Computed values

- Zr2SeS (Imma): BEEF-vdW atomic volume 20.1 A^3/atom
- Pd5PtGe3 (Amm2): HISS atomic volume 14.9 A^3/atom
- Mo2NbSi2 (P4/mbm): SevenNet-l3i5 (machine-learned potential) atomic volume 15.2 A^3/atom
- Cs2AuAs (Cmcm): PBEsol atomic volume 35.0 A^3/atom